First-principles data

With MACE-MPA-0 (machine-learned potential), we obtain for AsBaCaLaO6 [F-43m] a V/N of 14.8 Å³ per atom.
Calculations on C8NbSi7 [P3m1] with r2SCAN yield a density of states N(E) averaged over approximately EF ± 0.4 eV of 0.114 states/eV per atom.
Calculations on Sn4SiGe3 [Cm] (-1.5% biaxial strain in the (001) plane) with PBEsol yield a density of states N(E) averaged over approximately EF ± 0.2 eV of 0.108 states/eV per atom, a strain energy per atom of 4.327 meV per atom and a mean in-plane normal stress in the tension-positive convention of -1.556 GPa.
Calculations on the Co-In compound Co3In2 [P-3m1] with SevenNet-0 (machine-learned potential) (remark: not the ground state) yield a V/N of 16.0 Å³ per atom.
Calculations on a two-dimensional crystal of WS2 (tungsten(IV) sulfide) with PBE (remark: doubtful) yield a workfunction of 5.61 eV.
With r2SCAN, we obtain for NaCdFe2F9 (sodium cadmium iron fluoride) [C2/c] a maximum local spin moment of 4.270 μB.
With PBEsol, we obtain for Hf3ZrO8 (hafnium zirconium oxide) [Pmm2] (+1.5% biaxial strain parallel to (010)) a V/N of 11.2 Å³ per atom.
With PBEsol, we obtain for Pb5S2Te3 [I4/mmm] (remark: doubtful: the gap is so narrow that the bands may be inverted) an average electron effective mass of 0.14 mₑ.
With PBEsol, we obtain for Ba2SrTi3O9 (barium strontium titanium oxide) [Cm] a cell parameter a of 5.623 Å, a unit-cell edge length b of 16.82 Å, a length of lattice vector c of 3.955 Å, a crystallographic density Dx of 5.771 g cm⁻³, a mean nearest-neighbour (NN) spacing of 2.066 Å and a lattice angle β of the conventional cell of 90.10 °.
Calculations on LuCrO3 (lutetium chromite) [R-3c] with PBE (remark: without LO-TO splitting) yield a highest optical phonon frequency at Γ of 704 cm-1.
With SevenNet-l3i5 (machine-learned potential), we obtain for Ge6Si5Sn [C2] (uniaxial ε_[010] = +3%, ε⊥ = 0) a strain energy per atom of 6.741 meV per atom and a uniaxial tensile stress (negative in compression) of 3.073 GPa.
Calculations on NiCu [Pm-3m] with PBEsol yield a crystallographic density Dx of 9.388 g cm⁻³, a mean nearest-neighbour (NN) spacing of 2.413 Å, a cell parameter a of 2.786 Å and a minimum pair distance r_min around Ni sites of 2.413 Å.
With PBEsol, we obtain for Cu2Sb-type manganese aluminum germanide (uniaxial ε_[001] = -3%, ε⊥ = 0) a density of states N(E) averaged over approximately EF ± 0.2 eV of 0.582 states/eV per atom, a spin polarization ratio near the Fermi energy of -62.65 %, a maximum local spin moment of 1.662 μB, a strain energy per atom of 11.92 meV per atom and a uniaxial tensile stress (negative in compression) of -8.964 GPa. In experiments on unstrained MnAlGe (Cu2Sb type, P4/nmm), the ordered moment is 1.7 μB (for Mn, M(I) site).
With PBEsol, we obtain for Ti2TaNbN4 (titanium tantalum niobium nitride) [Pmm2] a V/N of 9.9 Å³ per atom.
With PBEsol, we obtain for BiMg3Sb [P3m1] (-0.8% biaxial strain parallel to (0001)) (remark: without LO-TO splitting) a highest optical phonon frequency at Γ of 243 cm-1.
Calculations on CdCu3S4 (cadmium copper sulfide) [Amm2] with PBE yield a density of states N(E) averaged over approximately EF ± 0.2 eV of 0.787 states/eV per atom.
Calculations on SnSi5C6 [P3m1] with PET-OMat-S (machine-learned potential) yield a formation enthalpy of 0.01 eV per atom.
Calculations on AsInNSb [P3m1] with r2SCAN yield a V/N of 22.6 Å³ per atom.
Calculations on SSe3TeZn5 [Imm2] with PBE yield a lowest zone-centre optic mode frequency (negative when imaginary) of 46.47 cm-1.
Calculations on Mg2CdZnO4 (magnesium cadmium zinc oxide) [P3m1] (-2% biaxial strain parallel to (11-20)) with PBEsol yield a lowest zone-centre optic mode frequency (negative when imaginary) of 51.96 cm-1.
With r2SCAN+rVV10, we obtain for CN2NbTi2 [Amm2] ((100) biaxial strain, ε∥ = +1%, ε⊥ = 0) a computed electronic band gap of 0.00 eV.
Calculations on B2 ruthenium monoaluminide (+1.2% biaxial strain parallel to (001)) with PBE (remark: without LO-TO splitting) yield a highest optical phonon frequency at Γ of 299 cm-1.
With LDA, we obtain for a two-dimensional crystal of MoWTe4 (molybdenum tungsten telluride) (isotropic in-plane strain of +0.75%) a mean nearest-neighbour (NN) spacing of 2.700 Å, a thickness between the outermost atoms of 3.586 Å, a shortest W nearest-neighbour distance of 2.703 Å and a d_max from W to its first coordination shell of 2.705 Å.
With PBE, we obtain for La3NbO7 (lanthanum niobium oxide) [Cmcm] (+1% biaxial strain parallel to (001)) a hole eff. mass (directional harmonic avg.) of 2.308 mₑ, a strain energy per atom of 1.985 meV per atom and a mean in-plane normal stress in the tension-positive convention of 2.223 GPa.
Calculations on GeO8Ti3 [C2] with PBE yield a crystallographic density Dx of 1.994 g cm⁻³, a mean nearest-neighbour (NN) spacing of 1.789 Å, a cell parameter a of 8.306 Å, a unit-cell edge length b of 8.309 Å, a length of lattice vector c of 8.307 Å and a lattice angle β of the conventional cell of 90.00 °.
With PW91, we obtain for Hf2Nb2VN5 (hafnium niobium vanadium nitride) [I4/mmm] a computed electronic band gap of 0.00 eV.
With MACE-MPA-0 (machine-learned potential), we obtain for MgZnSe2 (magnesium zinc selenide) [P3m1] (+0.5% uniaxial deformation along [1-100]) a V/N of 25.6 Å³ per atom.
With r2SCAN, we obtain for Ti3Al (trititanium aluminide) [P6_3/mmc] a lowest zone-centre optic mode frequency (negative when imaginary) of 155.2 cm-1.
With vdW-DF2, we obtain for the Sn-In compound SnIn [Fd-3m] a formation enthalpy of 0.08 eV per atom.
With rigid-ion Morse (force field), we obtain for Ge3O8Si [Immm] a V/N of 9.1 Å³ per atom.
With HSE06@PBE, we obtain for Sn2BiTaO6 (tin bismuth tantalum oxide) [Fm-3m] (with the lattice vectors of Pb2BiTaO6) a computed electronic band gap of 1.38 eV.
Calculations on LuF3 [P-3m1] (-2.4% uniaxial strain along [0001]) with PBE+D3 yield a V/N of 13.9 Å³ per atom.